Simulation summary

r2SCAN+rVV10 predicts that wurtzite AlN alloyed with B at 8.33% of cation sites, where B-containing and B-free basal cation planes alternate (stress-free, Al44B4N48 cell, uniform polarization reversal through the layered hexagonal structure) has a Ps = ΔP/2 along the c axis of 139.2 μC/cm², a mean anion displacement between the two polarization states, relative to the cations of 1.164 Å and an anion effective charge Z_eff averaged over its displacement of -2.97 e.